Computed values

## Cd2ZnS2Se in Imm2
DFT (PBE) results
lowest q = 0 optical phonon frequency ν$_{opt}$ (minus sign if imaginary): 48.00 cm-1

## YAl$_2$BO$_6$ in R32
MACE-MPA-0 (machine-learned potential) results
lowest q = 0 optical phonon frequency ν$_{opt}$ (minus sign if imaginary): -113.1 cm-1

## hafnium ditelluride in P-3m1
PBE+D3(BJ) results
lowest q = 0 optical phonon frequency ν$_{opt}$ (minus sign if imaginary): 102.8 cm-1

## Ba$_2$ZrSnO$_6$ in P4/mmm, +3% axial strain along [001] at fixed cross-section
DFT (PBEsol) results
lowest q = 0 optical phonon frequency ν$_{opt}$ (minus sign if imaginary): 77.06 cm-1
average high-frequency dielectric constant: 4.838
zero-frequency electronic refractive index (directional average): 2.200
birefringence (n$_e$ − n$_o$): 0.010

## Pb4MgSnTe6 in P-3m1
MACE-MPA-0 (machine-learned potential) results
lowest q = 0 optical phonon frequency ν$_{opt}$ (minus sign if imaginary): 24.50 cm-1

## Zr$_3$GeO$_8$ in Immm
rigid-ion Morse (force field) results
lowest q = 0 optical phonon frequency ν$_{opt}$ (minus sign if imaginary): 132.0 cm-1

## InBN$_2$ in P-6m2
DFT-LDA results
lowest q = 0 optical phonon frequency ν$_{opt}$ (minus sign if imaginary): -290.3 cm-1

## Hf$_2$SnSiO$_8$ in I-4m2
DFT (PBE) results
lowest q = 0 optical phonon frequency ν$_{opt}$ (minus sign if imaginary): 29.99 cm-1
average high-frequency dielectric constant: 4.308
zero-frequency electronic refractive index (directional average): 2.076
birefringence (n$_e$ − n$_o$): 0.132

## CsRbSnCl$_6$ in F-43m
SevenNet-l3i5 (machine-learned potential) results
lowest q = 0 optical phonon frequency ν$_{opt}$ (minus sign if imaginary): 20.06 cm-1

## NiAl in R-3m, -0.8% biaxial strain in the (0001) plane
PET-OMat-S (machine-learned potential) results
lowest q = 0 optical phonon frequency ν$_{opt}$ (minus sign if imaginary): 192.0 cm-1

## Hf2TiC3 in P-3m1
PET-OMAD-S (machine-learned potential) results
lowest q = 0 optical phonon frequency ν$_{opt}$ (minus sign if imaginary): 115.5 cm-1

## PtNi2GeSi2 in Pm
PET-OMat-S (machine-learned potential) results
lowest q = 0 optical phonon frequency ν$_{opt}$ (minus sign if imaginary): 65.27 cm-1

## In$_7$P$_6$As in Cm
GFN1-xTB (tight binding) results
lowest q = 0 optical phonon frequency ν$_{opt}$ (minus sign if imaginary): 35.02 cm-1

## MgCdZn$_2$S$_4$ in P3m1, (0001) plane strained biaxially by -1%
DFT (PBEsol) results
lowest q = 0 optical phonon frequency ν$_{opt}$ (minus sign if imaginary): 41.01 cm-1
average high-frequency dielectric constant: 5.630
zero-frequency electronic refractive index (directional average): 2.373

## magnesium germanium nitride in P3m1, (0001) plane strained biaxially by +3%
DFT (PBEsol) results
lowest q = 0 optical phonon frequency ν$_{opt}$ (minus sign if imaginary): 165.5 cm-1

## purple plague (AuAl$_2$) in Fm-3m
r2SCAN meta-GGA results
lowest q = 0 optical phonon frequency ν$_{opt}$ (minus sign if imaginary): 230.4 cm-1

## MnCoPtNi in Pmmm
SevenNet-l3i5 (machine-learned potential) results
lowest q = 0 optical phonon frequency ν$_{opt}$ (minus sign if imaginary): 64.53 cm-1

## indium arsenide, -1.5% [111] uniaxial strain
DFT-LDA results
lowest q = 0 optical phonon frequency ν$_{opt}$ (minus sign if imaginary): 217.2 cm-1

## AlAg in R-3m
DFT-LDA results
lowest q = 0 optical phonon frequency ν$_{opt}$ (minus sign if imaginary): 138.8 cm-1

## Cu$_2$NI in C2
PET-OMAD-S (machine-learned potential) results
lowest q = 0 optical phonon frequency ν$_{opt}$ (minus sign if imaginary): 29.72 cm-1

## iron diboride in Pnma, (010) plane strained biaxially by +2%
PET-OMat-S+D3(BJ) (machine-learned potential) results
lowest q = 0 optical phonon frequency ν$_{opt}$ (minus sign if imaginary): 217.8 cm-1

## HfTiV$_2$Si$_4$ in Pm
PET-OMat-S (machine-learned potential) results
lowest q = 0 optical phonon frequency ν$_{opt}$ (minus sign if imaginary): 135.3 cm-1

## ReMoO5 in Cc
MACE-MPA-0 (machine-learned potential) results
lowest q = 0 optical phonon frequency ν$_{opt}$ (minus sign if imaginary): 78.93 cm-1

## Si$_3$GeSn$_2$ in P3m1
PET-OMat-S (machine-learned potential) results
lowest q = 0 optical phonon frequency ν$_{opt}$ (minus sign if imaginary): 39.50 cm-1